First-principles data

formula & case & functional & remark & change in adsorption energy from the clean surface (positive if weaker) [eV] \\
\hline
SiH4 adsorbed on Mo(110) precovered with 10.7 Si per nm² & 1.12 nm² cell & rev-vdW-DF2 & this method missed its lab check on clean surfaces; an adsorbed state may be short-lived; it may split as it lands; it binds differently on the clean surface & 2.20 \\
NH₂(ads) on Ru(0001) with an initial EtCp coverage of 1.9 per nm² & lateral cell area: 1.59 nm² & optB88-vdW//rev-vdW-DF2 & the same calculation in rev-vdW-DF2 missed its lab check on clean surfaces; the clean surface's cell may differ in width & 0.21 \\